Simulation summary

## Pd₆Au₂In (C2/m, #12)
r2SCAN results
volume: 15.9 Å³/atom

## Tl3PbCd2F9 (P-3m1)
r2SCAN results
volume: 18.8 Å³/atom

## Mg₃Hf₂ZrN₆ (C2/m, #12)
r2SCAN results
volume: 11.3 Å³/atom

## Pt₂SnBi₂ (P2₁/m, #11)
r2SCAN+rVV10 results
volume: 24.9 Å³/atom

## Sc₈FeCo₂ (C2/m, #12)
r2SCAN results
volume: 19.2 Å³/atom

## Ca₂Au₂Sb (Immm, #71)
r2SCAN+rVV10 results
volume: 24.3 Å³/atom

## Sr₂CuIrO₆ (I4/m, #87)
r2SCAN results
volume: 12.3 Å³/atom

## V₃Cr₂Au (P4/mmm, #123)
r2SCAN results
volume: 13.9 Å³/atom

## Li₃PaI₇ (Cm, #8)
r2SCAN+rVV10 results
volume: 40.6 Å³/atom

## AgZnIn (P3m1, #156)
r2SCAN results
volume: 19.0 Å³/atom

## La₆NiTe₅ (C2/m, #12)
r2SCAN+rVV10 results
volume: 32.7 Å³/atom

## Ti₂Ta₅ (I4/mmm, #139)
r2SCAN results
volume: 17.9 Å³/atom

## CsTlCuCl4 (P21/m)
r2SCAN+U+rVV10 results
volume: 29.1 Å³/atom

## Y4AuZn3 (P4/mmm)
r2SCAN results
volume: 22.7 Å³/atom

## Mg₂Cu₃Zn (R3̄m, #166)
r2SCAN results
volume: 14.4 Å³/atom

## C₂₄H₂₂N₄O₈S₂ (P1̄, #2)
r2SCAN+rVV10 results
volume: 9.5 Å³/atom